Calculated properties

According to PBEsol, AsSb<sub>2</sub>Te (C2/m) has a formation enthalpy of 0.0 eV atom⁻¹.
According to r2SCAN, BaLi<sub>2</sub>SSe<sub>2</sub>SnTe (Cm) has a formation enthalpy of -1.3 eV atom⁻¹.
According to PET-OMat-S (machine-learned potential), Cu<sub>4</sub>ScTi (P4/mmm) has a formation enthalpy of -0.2 eV atom⁻¹.
At the PET-OMat-S (machine-learned potential) level, HfPt<sub>8</sub> (I4/mmm) shows a formation enthalpy of -0.5 eV atom⁻¹.
According to r2SCAN, PtTe (P6<sub>3</sub>/mmc) has a formation enthalpy of -0.2 eV atom⁻¹.
According to PET-OMAD-S (machine-learned potential), CaPdSn<sub>2</sub> (Pnma) has a formation enthalpy of -0.7 eV atom⁻¹.
At the HSE06 level, ordered In<sub>0.6</sub>Ga<sub>0.4</sub>Sb (I-4m2) (remark: doubtful: it includes the strain energy of another functional's geometry) shows a formation enthalpy of -0.2 eV atom⁻¹.
According to r2SCAN, ordered Cd<sub>0.6</sub>Hg<sub>0.4</sub>S (Imm2) has a formation enthalpy of -0.6 eV atom⁻¹.
At the RPA@r2SCAN level, HgBiP (R3m) (remark: doubtful: it includes the strain energy of another functional's geometry) shows a formation enthalpy of 0.2 eV atom⁻¹.
At the PBEsol level, Co<sub>2</sub>In<sub>2</sub>Pd<sub>3</sub> (C2/m) shows a formation enthalpy of -0.2 eV atom⁻¹.
At the MS0 level, Mo<sub>4</sub>NbTa<sub>2</sub>W<sub>2</sub> (C2/m) (remark: doubtful: it includes the strain energy of another functional's geometry) shows a formation enthalpy of -0.1 eV atom⁻¹.
At the HSE06 level, AsP<sub>2</sub>SeY<sub>4</sub> (P2/m) shows a formation enthalpy of -2.0 eV atom⁻¹.
According to r2SCAN, HgPbSeTe (P3m1) has a formation enthalpy of -0.3 eV atom⁻¹.
According to MACE-MPA-0 (machine-learned potential), Pt2Ni2GeSi3 (Pm) has a formation enthalpy of -0.5 eV atom⁻¹.
According to PBEsol, BCo<sub>6</sub>Ga<sub>2</sub> (P-62m) has a formation enthalpy of -0.1 eV atom⁻¹.
According to r2SCAN+SOC, C<sub>4</sub>NNb<sub>5</sub> (R-3m) has a formation enthalpy of -0.8 eV atom⁻¹.
At the PET-OMAD-S (machine-learned potential) level, Sc2ZnSnN4 (Pm) shows a formation enthalpy of -0.9 eV atom⁻¹.
According to PET-OMAD-S (machine-learned potential), Cd2Sn2HgTe5 (Cm) has a formation enthalpy of -0.2 eV atom⁻¹.
At the MACE-MPA-0 (machine-learned potential) level, BaO<sub>6</sub>PbTe (P312) shows a formation enthalpy of -1.7 eV atom⁻¹.
According to r2SCAN, Co<sub>4</sub>NbTi (P4<sub>1</sub>22) (remark: doubtful) has a formation enthalpy of -0.2 eV atom⁻¹.
At the r2SCAN level, SnAu2InBi (P3m1) shows a formation enthalpy of 0.0 eV atom⁻¹.
At the r2SCAN level, ordered Tl<sub>2</sub>Se<sub>2.5</sub>Te<sub>0.5</sub> (I4/m) shows a formation enthalpy of -0.3 eV atom⁻¹.
According to HSE06, CoMoNb (P1) (remark: doubtful: it includes the strain energy of another functional's geometry) has a formation enthalpy of 0.4 eV atom⁻¹.
At the TM level, CrHf<sub>2</sub>N<sub>4</sub>Nb (I-4m2) (remark: doubtful: it includes the strain energy of another functional's geometry) shows a formation enthalpy of -1.4 eV atom⁻¹.